DFT results

Ca1 Cr1 La1 O6 Ti1 (Pc) / r2SCAN+DMFT at 600 K with no U on the anions, paramagnetic, at long wavelengths / long-wave refractive index by DMFT 2.257